{"formula": "TaNb2WC4", "sg": "R3m", "xc": "DFT (PBEsol)", "formation energy [eV per atom]": -0.45}
{"formula": "PtNiPb2O6", "sg": "R3", "xc": "r2SCAN meta-GGA", "formation energy [eV per atom]": -0.96}